Calculated properties

r²SCAN on HSE06 geometries gives Y_{i} in diamond cubic Si [Fd-3m] (charge +1, spin 1, about C3v symmetry, nucleus: Si with 4 Si at 2.35 to 2.36 Å, 5.99 Å from the atom with the most spin, mean of 3 alike) (remark: the ground state is unsure; the isotropic part lacks core polarization) an isotropic ²⁹Si hyperfine coupling a of -10.6 MHz and an axial ²⁹Si hyperfine coupling b (A∥ = a + 2b) of -0.20 MHz.